According to r2SCAN+rVV10, Ge–Sb–Se glass (28 at.% Ge, 17 at.% Sb and 55 at.% Se) (remark: a learned potential made the glass) has a vibrational specific heat (harmonic, T = 500 K) of 0.291 J g⁻¹ K⁻¹ and a vibrational specific heat (harmonic, T = 600 K) of 0.292 J g⁻¹ K⁻¹.
At the r2SCAN level, non-crystalline Co–Cr–Hf (65 at.% Co, 23 at.% Cr and 12 at.% Hf) (remark: a learned potential made the glass) shows a vibrational specific heat (harmonic, T = 100 K) of 0.204 J g⁻¹ K⁻¹, a vibrational specific heat (harmonic, T = 150 K) of 0.266 J g⁻¹ K⁻¹, a vibrational specific heat (harmonic, T = 200 K) of 0.297 J g⁻¹ K⁻¹, a vibrational specific heat (harmonic, T = 250 K) of 0.313 J g⁻¹ K⁻¹, a vibrational specific heat (harmonic, T = 300 K) of 0.323 J g⁻¹ K⁻¹ and a vibrational specific heat (harmonic, T = 400 K) of 0.333 J g⁻¹ K⁻¹.
According to r2SCAN+rVV10, amorphous In83Si10W7 oxide (remark: a learned potential made the glass) has a vibrational specific heat (harmonic, T = 500 K) of 0.431 J g⁻¹ K⁻¹ and a vibrational specific heat (harmonic, T = 600 K) of 0.445 J g⁻¹ K⁻¹.
At the r2SCAN+rVV10 level, hafnium silicon oxide glass (Si/(Hf+Si) = 0.12) (remark: a learned potential made the glass) shows a vibrational specific heat (harmonic, T = 500 K) of 0.342 J g⁻¹ K⁻¹ and a vibrational specific heat (harmonic, T = 600 K) of 0.355 J g⁻¹ K⁻¹.
According to r2SCAN, amorphous Co76Si13Sc11 (remark: a learned potential made the glass) has a vibrational specific heat (harmonic, T = 100 K) of 0.248 J g⁻¹ K⁻¹, a vibrational specific heat (harmonic, T = 150 K) of 0.338 J g⁻¹ K⁻¹, a vibrational specific heat (harmonic, T = 200 K) of 0.385 J g⁻¹ K⁻¹, a vibrational specific heat (harmonic, T = 250 K) of 0.411 J g⁻¹ K⁻¹, a vibrational specific heat (harmonic, T = 300 K) of 0.427 J g⁻¹ K⁻¹ and a vibrational specific heat (harmonic, T = 400 K) of 0.444 J g⁻¹ K⁻¹.
According to r2SCAN+rVV10, aluminum yttrium oxide glass (Y/(Al+Y) = 0.23) (remark: a learned potential made the glass) has a vibrational specific heat (harmonic, T = 100 K) of 0.213 J g⁻¹ K⁻¹, a vibrational specific heat (harmonic, T = 150 K) of 0.354 J g⁻¹ K⁻¹, a vibrational specific heat (harmonic, T = 200 K) of 0.475 J g⁻¹ K⁻¹, a vibrational specific heat (harmonic, T = 250 K) of 0.572 J g⁻¹ K⁻¹, a vibrational specific heat (harmonic, T = 300 K) of 0.648 J g⁻¹ K⁻¹ and a vibrational specific heat (harmonic, T = 400 K) of 0.751 J g⁻¹ K⁻¹.
According to r2SCAN, non-crystalline Fe–Ge–B (80 at.% Fe, 8 at.% Ge and 12 at.% B) (remark: a learned potential made the glass) has a vibrational specific heat (harmonic, T = 500 K) of 0.459 J g⁻¹ K⁻¹ and a vibrational specific heat (harmonic, T = 600 K) of 0.466 J g⁻¹ K⁻¹.
According to r2SCAN+rVV10, Si₀.₉₂₂N₀.₀₇₈:H glass (10 at.% H, 2.344 g/cc) (remark: a learned potential made the glass) has a vibrational specific heat (harmonic, T = 500 K) of 0.889 J g⁻¹ K⁻¹ and a vibrational specific heat (harmonic, T = 600 K) of 0.920 J g⁻¹ K⁻¹.
According to r2SCAN+rVV10, amorphous La50Nb19Hf17Bi14 oxide (remark: a learned potential made the glass) has a vibrational specific heat (harmonic, T = 100 K) of 0.156 J g⁻¹ K⁻¹, a vibrational specific heat (harmonic, T = 150 K) of 0.219 J g⁻¹ K⁻¹, a vibrational specific heat (harmonic, T = 200 K) of 0.265 J g⁻¹ K⁻¹, a vibrational specific heat (harmonic, T = 250 K) of 0.297 J g⁻¹ K⁻¹, a vibrational specific heat (harmonic, T = 300 K) of 0.320 J g⁻¹ K⁻¹ and a vibrational specific heat (harmonic, T = 400 K) of 0.347 J g⁻¹ K⁻¹.
According to r2SCAN+rVV10, Al₀.₆₈Ti₀.₂Si₀.₁₂Ox glass (remark: a learned potential made the glass) has a vibrational specific heat (harmonic, T = 100 K) of 0.224 J g⁻¹ K⁻¹, a vibrational specific heat (harmonic, T = 150 K) of 0.390 J g⁻¹ K⁻¹, a vibrational specific heat (harmonic, T = 200 K) of 0.535 J g⁻¹ K⁻¹, a vibrational specific heat (harmonic, T = 250 K) of 0.653 J g⁻¹ K⁻¹, a vibrational specific heat (harmonic, T = 300 K) of 0.747 J g⁻¹ K⁻¹ and a vibrational specific heat (harmonic, T = 400 K) of 0.876 J g⁻¹ K⁻¹.
At the r2SCAN+rVV10 level, Si–Te–Se glass (32 at.% Si, 63 at.% Te and 5 at.% Se) (remark: a learned potential made the glass) shows a vibrational specific heat (harmonic, T = 100 K) of 0.175 J g⁻¹ K⁻¹, a vibrational specific heat (harmonic, T = 150 K) of 0.207 J g⁻¹ K⁻¹, a vibrational specific heat (harmonic, T = 200 K) of 0.227 J g⁻¹ K⁻¹, a vibrational specific heat (harmonic, T = 250 K) of 0.239 J g⁻¹ K⁻¹, a vibrational specific heat (harmonic, T = 300 K) of 0.246 J g⁻¹ K⁻¹ and a vibrational specific heat (harmonic, T = 400 K) of 0.255 J g⁻¹ K⁻¹.
At the r2SCAN+rVV10 level, silicon-carbon glass (73 at.% Si and 27 at.% C, 2.321 g/cc) (remark: a learned potential made the glass) shows a vibrational specific heat (harmonic, T = 100 K) of 0.245 J g⁻¹ K⁻¹, a vibrational specific heat (harmonic, T = 150 K) of 0.421 J g⁻¹ K⁻¹, a vibrational specific heat (harmonic, T = 200 K) of 0.562 J g⁻¹ K⁻¹, a vibrational specific heat (harmonic, T = 250 K) of 0.669 J g⁻¹ K⁻¹, a vibrational specific heat (harmonic, T = 300 K) of 0.749 J g⁻¹ K⁻¹ and a vibrational specific heat (harmonic, T = 400 K) of 0.853 J g⁻¹ K⁻¹.